PBEsol gives the (210) surface of NbGe (P213) a surface energy of 2.07 J/m².
r2SCAN gives the (010) surface of orthorhombic cesium lanthanum cadmium sulfide (CsLaCdS3) (Cmcm, No. 63) a surface energy of 0.22 J/m².
r2SCAN gives La4Pt2Bi (I-42d) a weighted surface energy γ̄ (Wulff shape) of 0.76 J/m², an area fraction of the dominant facet family in the Wulff shape of 39 %, a flatness of the Wulff construction of 1, a Wulff shape elongation of 1.07, an equilibrium crystal shape (ECS) sphericity Ψ of 0.96 and a formation energy of a 5 nm nanoparticle of -0.869 eV per atom.
r2SCAN predicts that rhombohedral Mg4Zn12SeS15 (R3m, No. 160) has a net magnetic moment μ of 0.00 Bohr magnetons per atom.
r2SCAN predicts that V_O^{0} in monoclinic calcium gallogermanate (C2, No. 5) has a net moment change per monovacancy (ΔM_vac) of 0.00 μB.
r²SCAN+rVV10 gives the 2H-molybdenum ditelluride (0001) surface a valence band maximum below the vacuum level of 5.05 eV. As measured, the (0001) surface of MoTe2 (P63/mmc) has an ionisation energy of 4.9 eV ((0001) face, photoemission).
r²SCAN+rVV10 predicts that monoclinic copper chromium selenophosphate (P21/c, No. 14) has an incompressibility of 32 GPa.
r²SCAN+rVV10 predicts that tetradymite-type Sb2Te2Se has a formation energy per atom of -0.20 eV per atom.
r2SCAN predicts that the (21-30) surface of Sr3BiN (P63/mmc) has a surface energy of 0.69 J/m².
r2SCAN predicts that triclinic lithium nickel oxide (Li13Ni9O22) (P-1, No. 2) has a formation energy per atom of -1.60 eV per atom.
r2SCAN gives Y3ZrO6 (P21/m) a calculated minimum direct band gap of 0.82 eV and a calculated band-gap energy (incl. SOC) of 0.82 eV.
HSE06 predicts that monoclinic Sr3Si2As4 (C2/c, No. 15) has a calculated minimum direct band gap of 1.54 eV and a calculated band-gap energy (incl. SOC) of 1.51 eV.